Within ωB97M-V//r2SCAN+rVV10, the reaction N-[C6H12BO2]* + Ru(EtCp)2 → N-Ru(EtCp)* + [C6H12BO2]EtCp (Ru(EtCp)2 = bis(ethylcyclopentadienyl)ruthenium) at a full inhibitor layer of pinacolborane (bound by HBpin + H* → BC6H12O2* + H2; 1.7 per nm²) on a-Si3N4 with 4.3 NH2/nm² and 4.3 NH/nm² (in-plane cell area 1.16 nm²) (remark: not checked against measurements; from a constrained structure, not a true saddle; its edge-sharing tetrahedra may be unusually reactive; one patch of a glass that a learned potential made; the slab has a lower form) is found to have an apparent barrier (transition state vs. separated reactants) of 5.37 eV and an energy barrier with respect to the adsorbed state of 6.27 eV. The reaction AlEt3 → AlEt2* + Et* (AlEt3 = triethylaluminium) at a full inhibitor layer of aniline (bound by aniline → C6H6N* + ½ H2; 2.7 per nm²) on clean W(110) surface (in-plane cell area 1.48 nm²) was studied in optB88-vdW//r2SCAN+rVV10 (remark: not checked against measurements; an unconfirmed saddle), where its apparent barrier (transition state vs. separated reactants) equals 1.16 eV, its energy barrier with respect to the adsorbed state equals 2.53 eV and its ΔETS, inhibited minus uninhibited surface, each at its best site equals 3.31 eV. The reaction O-[C3H9Si]* + Hf(OiPr)4 → O-Hf(OiPr)3* + [C3H9Si]OiPr (Hf(OiPr)4 = tetraisopropoxohafnium) at a full inhibitor layer of (dimethylamino)trimethylsilane (bound by SiMe3(NMe2) + H* → SiC3H9* + C2H7N; 2.5 per nm²) on amorphous HfO2 with 6.7 OH/nm² (in-plane cell area 1.19 nm²) was studied in optB88-vdW//r2SCAN+rVV10 (remark: not checked against measurements; one patch of a glass that a learned potential made), where its apparent barrier (transition state vs. separated reactants) equals -0.22 eV, its energy change of reaction from isolated reactants to adsorbed products equals -1.15 eV and its net reaction energy with reactants and products at infinite separation equals -0.67 eV. Within optB88-vdW//r2SCAN+rVV10, the reaction Ru(EtCp)(dmpd) → C14H19Ru* + H* (by C-H scission; Ru(EtCp)(dmpd) = (2,4-dimethylpentadienyl)(ethylcyclopentadienyl)ruthenium) at a full inhibitor layer of butanethiol (bound by BuSH → C4H9S* + ½ H2; 6.1 per nm²), less one molecule per cell, on clean Cu(111) surface (in-plane cell area 1.48 nm²) (remark: not checked against measurements; an unconfirmed saddle) is found to have an apparent barrier (transition state vs. separated reactants) of 2.41 eV, an energy barrier with respect to the adsorbed state of 3.25 eV and a ΔETS, inhibited minus uninhibited surface, each at its best site of 2.22 eV. Within optB88-vdW//r2SCAN+rVV10, the reaction [C9H15N2]* + Hf(NMe2)4 → NMe2* + [C9H15N2]Hf(NMe2)3* (Hf(NMe2)4 = tetrakis(dimethylamido)hafnium) at a full inhibitor layer of 1,3-diisopropylimidazol-2-ylidene (bound by IiPr → C9H15N2* + ½ H2; 1.9 per nm²) on clean Ru(0001) surface (in-plane cell area 1.57 nm²) (remark: not checked against measurements; from a constrained structure, not a true saddle) is found to have an apparent barrier (transition state vs. separated reactants) of 3.46 eV and an energy barrier with respect to the adsorbed state of 4.41 eV. Within rev-vdW-DF2//r2SCAN+rVV10, the reaction Ru(tmm)(CO)3 → Ru(tmm)(CO)2* + CO* (Ru(tmm)(CO)3 = tricarbonyl(trimethylenemethane)ruthenium) at a full inhibitor layer of acetone (bound by acetone → C3H5O* + ½ H2; 3.4 per nm²) on bare TiN(100) surface (in-plane cell area 1.78 nm²) (remark: not checked against measurements; from a constrained structure, not a true saddle) is found to have an apparent barrier (transition state vs. separated reactants) of 1.09 eV and a ΔETS, inhibited minus uninhibited surface, each at its best site of 1.39 eV. The reaction O-[C6H12BO2]* + MoCl5 → O-MoCl4* + [C6H12BO2]Cl at a full inhibitor layer of pinacolborane (bound by HBpin + H* → BC6H12O2* + H2; 2.7 per nm²), less one molecule per cell, on amorphous Al2O3 with 7.2 OH per nm² (1.11 nm² cell) was studied in rev-vdW-DF2//r2SCAN+rVV10 (remark: not checked against measurements; an unconfirmed saddle; one patch of a glass that a learned potential made; the slab has a lower form), where its apparent barrier (transition state vs. separated reactants) equals -0.13 eV and its energy barrier with respect to the adsorbed state equals 0.94 eV. The reaction O-H* + CoCp(CO)2 → O-Co(CO)2* + CpH (CoCp(CO)2 = dicarbonyl(cyclopentadienyl)cobalt) at a full inhibitor layer of acetic acid (bound by AcOH + OH* → C2H3O2* + H2O; 3.4 per nm²), less one molecule per cell, on amorphous SiO2 with 4.1 OH/nm² (in-plane cell area 1.45 nm²) was studied in rev-vdW-DF2//r2SCAN+rVV10 (remark: not checked against measurements; one patch of a glass that a learned potential made; the slab has a lower form), where its apparent barrier (transition state vs. separated reactants) equals 1.45 eV, its energy barrier with respect to the adsorbed state equals 2.06 eV, its ΔETS, inhibited minus uninhibited surface, each at its best site equals 0.29 eV, its energy change of reaction from isolated reactants to adsorbed products equals 0.66 eV and its net reaction energy with reactants and products at infinite separation equals 1.36 eV.